Computed values

With DFT-HSE06, we obtain for interstitial Ta in monoclinic HfO2 (space group P21/c) (net spin 1 μB at charge 0 and 0 μB at charge -1) (remark: such barriers missed their lab check, and real ones can be far lower) a classical capture barrier from the configuration-coordinate curves (electron capture at charge 0) of 0.00 eV and a Marcus capture barrier (electron capture at charge 0) of 0.00 eV.